Nb2RuH [I4/mcm]; isotropic Eliashberg theory in PBEsol; T_c (isotropic Migdal–Eliashberg): 11.2 K
tetragonal HfGeSe [P4/nmm]; r2SCAN meta-GGA; net magnetization: 0.00 μB per atom
orthorhombic KNaN2O4 [Pmm2]; r2SCAN meta-GGA; cell volume per atom: 15.9 Å³ per atom
γ-CuI; r2SCAN meta-GGA; r2SCAN-calculated ε_inf: 5.76; vs experimental value: electronic permittivity 5.5 (zincblende)
orthorhombic CaO2 (calcium oxide) [Pnma]; HSE06, of the electrons alone, at long wavelengths; optical birefringence: 0.104; refractive index n: 1.725; vs experimental value: CaO2 (tetragonal, I4/mmm): refractive index 1.895 (at 589 nm)
tetragonal VSrO2N [P4mm]; DD-r²SCANH with spin-orbit coupling; theoretical band gap E_g: 2.64 eV
tetragonal ZrCr2H4 (zirconium chromium hydride) [I41/a]; r2SCAN meta-GGA; net magnetization: 0.00 μB per atom
trigonal Sr5Au4Te3 (strontium gold telluride) [P-3m1]; r²SCAN+rVV10, for the best-conducting or the mean polarisation; ħω_p of the lowest plasmon (most conductive polarisation or polarisation average): 1.22 eV